Calculated properties

Calculations on Ca2ScBiO6 (P21/c) with PBEsol yield a Debye temperature from elastic constants of 522.6 K.
Calculations on a neutral Te_Sn center in SnSTe (I41md) (24-site supercell) with AM05 yield a DOS within ~0.4 eV of E_F of 0.334 states/eV per atom.